| Crystal | Case | Method | Remark | Electron–phonon coupling strength (Huang–Rhys factor) in charge state +1, from the geometry of charge state 0 | Effective phonon energy at charge +1, +1/0 configuration coordinate [meV] | Electron–phonon coupling strength (Huang–Rhys factor) in charge state 0, from the geometry of charge state +1 | Effective phonon energy at charge 0, +1/0 configuration coordinate [meV] |
|---|---|---|---|---|---|---|---|
| ferroelectric orthorhombic hafnium(IV) oxide | O-site N, on the O site with 3 Hf neighbours at a mean 2.10 Å, net spin 0 μB at charge +1 and 1 μB at charge 0 | HSE06 | a lower electronic state was found; one vibration describes it poorly; such values missed their lab check | 36 | 57 | 110 | 37 |